First-principles data

According to r2SCAN+U, MnFe(BO3)2 in P-1 has a site-projected magnetic moment of Mn of -3.37 μB and a site-projected magnetic moment of Fe of 4.01 μB.
According to r2SCAN+rVV10, CsPaBr₄ in C2/m, no. 12 has a site-projected magnetic moment of Pa of 1.58 μB.
According to r2SCAN+rVV10, Cs₃AcU₂Se₆ in C2/m, no. 12 has a site-projected magnetic moment of U of 2.71 μB.
At the r2SCAN+rVV10 level, K₃CeBi₂Te₆ in C2/m, no. 12 shows a site-projected magnetic moment of Ce of 1.05 μB.
At the r2SCAN+U+rVV10 level, MnIn₅I₇ in Cm, no. 8 shows a site-projected magnetic moment of Mn of 4.51 μB.
At the r²SCAN level, FeCo₅In₄ in P4/mmm, no. 123 shows a site-projected magnetic moment of Fe of 3.12 μB.
According to r2SCAN+rVV10, Cm₂CBr₂ in P3̄m1, no. 164 has a site-projected magnetic moment of curium of 6.60 μB and a site-projected magnetic moment of C of -0.24 μB.
According to r²SCAN, MnFePd₄Ga₂ in P4/mmm, no. 123 has a site-projected magnetic moment of Mn of 4.13 μB, a site-projected magnetic moment of Fe of 3.30 μB and a site-projected magnetic moment of Pd of 0.13 μB.
According to r²SCAN, RhPd₈Pt₂ in C2/m, no. 12 has a site-projected magnetic moment of Rh of 1.43 μB and a site-projected magnetic moment of Pt of 0.49 μB.
According to r2SCAN+rVV10, Tl₂RhCl₆ in R3̄, no. 148 has a site-projected magnetic moment of Tl of 0.06 μB, a site-projected magnetic moment of Rh of 0.37 μB and a site-projected magnetic moment of Cl of 0.05 μB.
At the r²SCAN level, Y₁₀NiAl₃ in P6₃/mmc, no. 194 shows a site-projected magnetic moment of Ni of -0.03 μB and a site-projected magnetic moment of Al of 0.03 μB.
According to r2SCAN+rVV10, Tl₂PaI₂Cl₄ in C2/m, no. 12 has a site-projected magnetic moment of Pa of 0.92 μB.